Compound; System; Functional; Remark; Mean Zn–X distance (X = bonded atom) [Å]; Zn effective coordination number; Mean Ti–X distance (X = bonded atom) [Å]; Ti effective coordination number; Mean Sb–X distance (X = bonded atom) [Å]; Sb effective coordination number
TiO2 (anatase, 12 f.u.) with Ti partially replaced by 2 Zn and 4 Sb; lowest arrangement found, stress-free, space group Cc; r2SCAN+rVV10; not checked against measurements; 2.077; 5.9; 1.952; 5.7; 1.966; 6